First-principles data

r²SCAN gives Ca2ZnRuO6 (C2/m) a resistivity × MFP, worst axis of 55.0 ×10⁻¹⁶ Ω m² and a degree of transport spin polarisation of 100 %.

r²SCAN predicts that V3Ni5Sb5 (C2) has a hole effective mass along the b axis of 0.85 m0, a hole effective mass mh* at 14° from [001] of 1.5 m0 and a hole effective mass at 14 degrees from the direction perpendicular to the bc plane of 7.0 m0.

r²SCAN predicts that PuH2CP2O6 (C2/m) has a hole effective mass mh* at 11° from [001] of 5.7 m0, a hole effective mass at 11 degrees from the direction perpendicular to the bc plane of 14 m0 and a hole effective mass along the b axis of 43 m0.

r2SCAN+U gives La2CuCoO6 (R-3) a net magnetic moment μ of 0.2 μ_B/atom.

r²SCAN predicts that BaAgGaF6 (P312) has a rate of change of the band gap with pressure of 1.1 meV/GPa, a calculated band gap volume deformation potential of -0.06 eV, a calculated direct band gap deformation potential ∂Eg,dir/∂ln V of -0.21 eV and a bulk modulus −V(∂P/∂V) of 52.2 GPa.

r²SCAN predicts that ordered Sr0.5Ca0.5TiO3 (Cmcm) has a K/G of 1.72, a speed of sound (longitudinal) of 8.54 km s⁻¹, a S-wave velocity VS of 4.89 km s⁻¹, an average speed of sound of 5.43 km s⁻¹, a θD of 715 K and a minimum phonon thermal conductivity of 2.0 W/mK.

r²SCAN gives Li2PbRh2O6 (C2/m) a mh at 2° to [100] of 1.5 m0, a hole effective mass along the b axis of 2.9 m0 and an effective hole mass along a direction tilted 2° from the normal to the a–b plane of 9.5 m0.

r²SCAN gives MgRhAgIn (F-43m) an average partial charge on magnesium by Bader partitioning of 1.60 e, an average partial charge on rhodium by Bader partitioning of -1.30 e, an average partial charge on silver by Bader partitioning of -0.63 e and an average partial charge on indium by Bader partitioning of 0.33 e.

r2SCAN+rVV10 gives RuOF2 (Immm) a mh* (DOS) of 4.8 m0, a VB effective density of states at room temperature of 2.6e+20 cm^-3 and a splitting between the top valence band and the next same-spin band of 0.04 eV.

r²SCAN gives Pb2FePaO8 (Cmmm) a hole effective mass along a of 2.0 m0, a c-axis hole mass mh,c of 2.3 m0 and a hole effective mass along the b axis of 9.7 m0.

r²SCAN predicts that PaFe2B6 (Immm) has an interband contribution to ε2 at 0.5 eV of 47, an interband contribution to ε2 at 0.75 eV of 33, an interband contribution to ε2 at 1 eV of 33, an interband contribution to ε2 at 1.25 eV of 32, an interband contribution to ε2 at 1.5 eV of 27 and an interband contribution to ε2 at 2 eV of 26.

r²SCAN predicts that Cu3Zn2Ga (Cmmm) has an elastic constant C44 of 94.9 GPa, an elastic constant C55 of 96.6 GPa and an elastic constant C66 of 15.1 GPa.

r²SCAN gives FeNi4 (Immm) a net magnetic moment μ of 1.2 μ_B/atom. Experimentally, FeNi4 (fcc, Fm-3m) has a saturation moment per atom of 1 μB (0 K).

r2SCAN+rVV10 predicts that CsRuS2 (C2/m) has a net magnetic moment μ of 0.0 μ_B/atom.

r²SCAN predicts that Y4GaSnN (Cmcm) has an intensity reflection coefficient at 450 nm of 39 %, an intensity reflection coefficient at 550 nm of 41 %, an intensity reflection coefficient at 633 nm of 49 % and an intensity reflection coefficient at 650 nm of 51 %.

r2SCAN+rVV10 gives La6P2SBr3 (C2/m) a cell volume per atom of 28 Å3/atom.